{"compound": "Pt", "space_group": "Fm-3m", "system": "sheared along [1-10] on (110), cell otherwise free to relax", "method": "r²SCAN", "remark": "a lower, probably false magnetic state was set aside", "ρv² of the slowest elastic wave under 3.5% shear strain [GPa]": 16.2}
{"compound": "Ru", "space_group": "Fm-3m", "system": "uniaxial tension along [111] superimposed on a constant hydrostatic pressure of 4 GPa, other stress components relaxed, stress and strain relative to the hydrostatic state", "method": "r²SCAN", "smallest Christoffel matrix eigenvalue ρv² over all directions at 2.5% tensile strain [GPa]": 118.1}
{"compound": "Al3Sc", "space_group": "Pm-3m", "system": "L1₂ structure, shear on (110) along [001], all other stresses relaxed", "method": "r²SCAN", "ρv² of the slowest elastic wave under 21% shear strain [GPa]": 9.0}
{"compound": "WC", "space_group": "P-6m2", "system": "WC-type, [2-1-10] tension under a constant hydrostatic tensile stress of 2 GPa, other stress components relaxed, stress and strain relative to the hydrostatic state", "method": "r²SCAN", "smallest Christoffel matrix eigenvalue ρv² over all directions at 20% tensile strain [GPa]": 49.5}
{"compound": "BP", "space_group": "F-43m", "system": "under uniaxial tension along [100], all other stress components relaxed", "method": "r²SCAN", "remark": "past the first instability in r2SCAN", "smallest Christoffel matrix eigenvalue ρv² over all directions at 30% tensile strain [GPa]": -5.6}
{"compound": "TiO2", "space_group": "P4_2/mnm", "system": "rutile-type structure, uniaxial tension along [001], other stresses relaxed", "method": "r²SCAN", "remark": "past the first instability in r2SCAN", "smallest Christoffel matrix eigenvalue ρv² over all directions at 1% tensile strain [GPa]": 48.1, "smallest Christoffel matrix eigenvalue ρv² over all directions at 2.5% tensile strain [GPa]": 51.1, "smallest Christoffel matrix eigenvalue ρv² over all directions at 5% tensile strain [GPa]": 53.9, "smallest Christoffel matrix eigenvalue ρv² over all directions at 10% tensile strain [GPa]": 55.6, "smallest Christoffel matrix eigenvalue ρv² over all directions at 17.5% tensile strain [GPa]": 43.5, "smallest Christoffel matrix eigenvalue ρv² over all directions at 27.5% tensile strain [GPa]": -23.8}
{"compound": "SnO2", "space_group": "P42/mnm", "system": "rutile-type structure, in shear on (110) along [001], other stresses relaxed", "method": "r²SCAN", "ρv² of the slowest elastic wave under 24.5% shear strain [GPa]": 4.5}